Computed values

formula; space group; case; method; remark; result
TaWZr2C4; P2/m; -; r²SCAN; -; density of states within about 0.2 eV of the Fermi level 0.291 states/eV per atom
ordered LaAl0.25Ga0.75; Cm; under biaxial strain of +2% in the (001) plane, other dimensions fixed; CHGNet 0.3.0 (machine-learned potential); "doubtful: it relaxed to a cell whose proportions differ from the given one's by over 8%; without LO-TO splitting"; highest zone-center phonon frequency 157 cm⁻¹
MgPb2HgTe4; Pm; -; vdW-DF2; doubtful: it includes the strain energy of another functional's geometry; formation energy -0.4 eV per atom
TiPt2SSe5; P3m1; -; GFN1-xTB (tight binding); doubtful: it relaxed to a cell whose proportions differ from the given one's by over 8%; density of states within about 0.2 eV of the Fermi level 1.191 states/eV per atom
Pb2MgSnTe4; R3m; -; PET-MAD-S 1.6 (machine-learned potential); without LO-TO splitting; highest zone-center phonon frequency 203 cm⁻¹
CsN2; I4/mmm; on the lattice of CsO2; HSE06; -; "density of states within about 0.2 eV of the Fermi level 0.477 states/eV per atom; mean Fermi velocity 5.037 10⁵ m/s"
Ga2AlBP4; R3m; -; AM05; -; calculated smallest direct gap 0.902 eV
Rb2ZnGeSe4; I-42m; -3% biaxial strain in the (100) plane; BEEF-vdW; -; "energy relative to the unstrained cell 9.778 meV/atom; mean in-plane stress, positive in tension -1.751 GPa"
Ta2NbIn; P4/mmm; in the unit cell of Zr2NbIn; LDA; -; density of states within about 0.2 eV of the Fermi level 0.579 states/eV per atom
LaZnSbN; R3m; -; GGA-PBEsol; without LO-TO splitting; highest zone-center phonon frequency 568 cm⁻¹
SrAg2Te2; I4/mmm; -; LDA; -; formation energy -0.7 eV per atom
CaTaVO6; Cm; -; vdW-DF2; -; volume 14 Å³ per atom
ZrSi3C4; P-4m2; -; GGA-PBEsol; doubtful; static dielectric constant 16
YTaGe; P4/nmm; -; HSE06; -; density of states within about 0.2 eV of the Fermi level 0.807 states/eV per atom
ordered In0.6Al0.4P0.2Sb0.8; R3m; ε_biax = +1% in the (0001) plane; PET-OMat-S (machine-learned potential); -; lowest optical phonon at the zone centre (negative if imaginary) 25.96 cm⁻¹
Ba2Zn3Ga; Pmm2; -; GGA-PBEsol; -; density of states within about 0.2 eV of the Fermi level 0.867 states/eV per atom
Ba2PdPtH8; C2/m; -; PET-MAD-S 1.6 (machine-learned potential); -; volume 14 Å³ per atom
GaAlS3; R32; -; PET-OMAD-S (machine-learned potential); -; bulk modulus 95 GPa
La4NiPt3Si4; C2; pressurized to 0.5 GPa; r²SCAN; -; density of states within about 0.4 eV of the Fermi level 0.635 states/eV per atom
CsCl2; C2/m; -; r²SCAN; without LO-TO splitting; highest zone-center phonon frequency 341 cm⁻¹
ordered Mg0.75Zn0.25O; P3m1; ε_biax = -0.75% in the (0001) plane; PET-OMat-S (machine-learned potential); -; volume 12 Å³ per atom
TaMo5; P2/m; -; GGA-PBEsol; -; "density of states within about 0.4 eV of the Fermi level 0.531 states/eV per atom; highest zone-centre vibration of the computed cell 271.1 cm⁻¹"
CsGeSbBr6; P312; -; LDA; -; mean electron effective mass 0.63 electron masses
NiCoO2; R-3m; +1.2% biaxial strain in the (0001) plane; optB88-vdW; -; volume 10 Å³ per atom
Cu2Sb; P4/nmm; -; r²SCAN; -; "density of states within about 0.2 eV of the Fermi level 0.274 states/eV per atom; Drude plasma energy (mean over directions) 6.518 eV; Drude plasma energy (in the basal plane) 6.890 eV; Drude plasma energy (along c) 5.702 eV; resistivity times mean free path, ρλ (mean over directions) 11.73 10⁻¹⁶ Ω m²; resistivity times mean free path, ρλ (in the basal plane) 10.77 10⁻¹⁶ Ω m²"
NbCoNiAl; F-43m; at 4.5 GPa; r²SCAN; without LO-TO splitting; highest zone-center phonon frequency 322 cm⁻¹
AlGa3P2Sb2; C2; -1% biaxial strain in the (100) plane; r²SCAN; -; "lattice constant a 12.96 Å; lattice constant b 5.747 Å; lattice constant c 5.745 Å; density 4.689 g/cm³; mean distance to the nearest neighbour 2.439 Å; shortest distance from Sb to its first shell of neighbours 2.622 Å"
BaAgN2; P4/mmm; -; SevenNet-l3i5 (machine-learned potential); without LO-TO splitting; highest zone-center phonon frequency 396 cm⁻¹
Sc2AlN3; Immm; pressurized to 10 GPa; PET-OMat-S (machine-learned potential); -; volume 10 Å³ per atom
Mg3La; Pm-3m; -; GGA-PBEsol; -; "density 3.232 g/cm³; mean distance to the nearest neighbour 3.376 Å; lattice constant a 4.775 Å; mean distance from the La site to its 12 nearest neighbours 3.376 Å"
Mg5InZn; P4/mmm; -; r2SCAN+D3(BJ); doubtful: the k-mesh, or the interpolation on it, may be too coarse; density of states within about 0.2 eV of the Fermi level 0.368 states/eV per atom
Bi4S5Te; C2/m; -; PET-OMAD-S (machine-learned potential); -; volume 30 Å³ per atom